With HSE06 on r²SCAN geometries, we obtain for an H atom (of a hydroxyl; nearest O at 0.982 and 1.71 Å; its O has Ga at 1.85 Å (which has 4 O), Ga at 1.99 Å (5 O)) at interstitial H (charge +1; as a hydroxyl; nearest metals Ga at 2.3 Å, Zn at 2.5 Å, Zn at 2.6 Å, Ga at 2.6 Å and Zn at 2.8 Å) in InGaZnO4 quenched into the amorphous state at 270 K ps⁻¹ (remark: such values missed their lab check, which had only other elements; a learned potential made the glass; includes a lasting rearrangement of the glass) a C_Q(²H) of 0.234 MHz and an EFG tensor asymmetry of 0.12.